Simulation summary

[G0W0 with the Bethe-Salpeter equation (from r²SCAN)] H8Si9C4O15F6 (space group P1): calculated optical energy gap from BSE on top of G0W0 = 7.09 eV, energy of the lowest-lying direct excitonic state at the G₀W₀+BSE level = 7.10 eV, calculated exciton binding energy included in the optical gap = 0.73 eV
[r²SCAN] GaRu2Ge (space group Fm-3m): mass density = 10.61 g/cm3, signed distance to the hull of all other phases (positive above) = 1 meV atom⁻¹, cohesive energy of the solid = 5.13 eV atom⁻¹, electronic density of states at the Fermi level N(E_F) = 0.48 per eV per atom
[HSE] LuBa2Si2O2S4F3 (space group P4/mmm): calculated band gap = 4.01 eV
[r²SCAN] NiZnNa2O4 (space group P2/m): mass density = 4.84 g/cm3, signed distance to the hull of all other phases (positive above) = 41 meV atom⁻¹, cohesive energy of the solid = 3.88 eV atom⁻¹
[r²SCAN] Al3BO6 (space group P21/m): mean atomic volume = 10.2 Å³/atom
[PBE0] Al3F11 (space group P21/c): E_f = -3.19 eV atom⁻¹
[r²SCAN+rVV10] W7S30 (space group P1), (001) surface, against: water: IE (semilocal DFT) = 5.61 eV, electron affinity χ from a semilocal functional = 3.77 eV
[r²SCAN] TiYGe (space group I4/mmm): mass density = 5.47 g/cm3, signed distance to the hull of all other phases (positive above) = -50 meV atom⁻¹, cohesive energy of the solid = 5.04 eV atom⁻¹, electronic density of states at the Fermi level N(E_F) = 0.45 per eV per atom